DFT results

formula, system, functional, remark, mean polar displacement of Nb along a [Å], mean polar displacement of Nb along b [Å], mean polar displacement of Nb along c [Å]
perovskite polymorph of KNbO3, "(110) epilayer, -2% equibiaxial strain, Amm2, pseudocubic axes chosen so that a ≤ b", DFT (LDA), not checked against measurements, 0.106, 0.106, 0.000